Calculated properties

crystal  symmetry  functional  compression modulus [GPa]
CsK₂F₃  P3̄m1  PET-MAD-S 1.6+D3(BJ) (machine-learned potential)  33
CuY₂ScN  P4/mmm  PBEsol  97
HfCoNiSi₂  I4̄m2  HSE06  177
AlGa11  Cm  PBEsol  51
Mg₂Pt₄Zn₂B  I4/mmm  PET-OMAD-S (machine-learned potential)  149
ordered TaAs₀.₅P₁.₅  P1  PET-OMAD-S (machine-learned potential)  155
PtPdCoNi  Imma  PBEsol  231
NaSeO₄  P1̄  HISS  30
Li₂CuVS₃Se  Cm  PBEsol  18
In2AgZn  Pm  r2SCAN  57
MnFe₂Si₃  Cmmm  PBEsol  189
Cd₃GeN  Pm3̄m  PBEsol  83
Li₃NbSe₃Te  R3m  PET-OMAD-S (machine-learned potential)  9
SrHfPdAs₂  I4̄m2  PET-OMat-S (machine-learned potential)  60
CaAgCu  P4/nmm  MACE-MPA-0 (machine-learned potential)  44
BeCu₂I₄  I4̄2m  PBEsol  28
ReMoB₂  Amm2  PET-OMat-S (machine-learned potential)  319
SrZnO₂  P3₁21  vdW-DF-cx  107
TiNbNi₈Ga₂  P1̄  PBEsol  201
Rb4SSe  P4/mmm  HSE03+SOC  16
Cs2Na3LiSbAs  Pm  LDA  16
Ni₈LiCu₃  P3̄m1  PBEsol  186
Ti₃TaN₂  Imm2  PET-OMat-S (machine-learned potential)  185
ScBiS3  P21/m  PBE0  34
TiW₂TaSi₄  Pmm2  PBEsol  198
MgCd₄Se₂Te₃  R3m  PET-OMat-S (machine-learned potential)  38
CdSn₃Se₄  Pm3̄m  PBEsol  59
BeMg3TeS3  R3m  GAM  53
LiAlS₂  P3̄m1  PET-OMAD-S (machine-learned potential)  64
In₅GaAs₂Sb₄  Cm  PBEsol  47
NbZn₂Al  P4/mmm  SevenNet-l3i5 (machine-learned potential)  127
HfZrCo₂Zn  Imm2  MACE-MPA-0 (machine-learned potential)  144